Computed values

## Ag3Au2In5Se10 (P1)
DFT-HSE06 results
calculated min. direct gap: 1.46 eV

## full-Heusler LiIrGa2
DFT-r2SCAN results
E_f: -0.5 eV per atom